We ran HSE06 on ordered Rb₀.₅K₁.₅Po in P4̄m2 (remark: doubtful: it includes the strain energy of another functional's geometry) and found that its mixing energy relative to K₂Po and Rb₂Po in the Fm3̄m structure is 3.825 meV per atom.

When vanadium diantimonide (VSb₂) in I4/mcm (-3% equibiaxial strain in (110), other strain components zero) is calculated with WC, the DOS within ~0.2 eV of E_F is 0.782 states/eV per atom.

We ran r2SCAN on ZrNbTi₂N₄ in Pmm2 (in the unit cell of ZrNbW₂N₄) and found that its resistivity ρ at 300 K is 66.3 μΩ cm.

When V₂CAsP in P2/m is calculated with HSE06+D3(BJ), the calculated E_g is 0.00 eV.

When Sr2Mg2Au2Si3Ge in C2 is calculated with PET-OMat-S (machine-learned potential), the transverse wave speed c_T in a polycrystalline solid is 2.633 km/s and the Debye characteristic temperature from elastic data is 314.2 K.

We ran HSE06 on dicesium oxide (Cs₂O) in Fm3̄m (in the unit cell of Rb₂O) and found that its calculated E_g is 3.02 eV. As measured, unstrained Cs2O (R-3m) has a band gap of 2.0 eV (approximate).

We ran r2SCAN+D3(BJ)-ATM on Ca2In2S5 in P-3m1 (+1.6% biaxial strain in the (0001) plane) and found that its V/N is 25.4 Å3/atom.

When ZrSn₃S₃Se₅ in P3m1 is calculated with r2SCAN+rVV10, the lowest ω_opt(Γ) (< 0 if imaginary) is 15.65 cm⁻¹.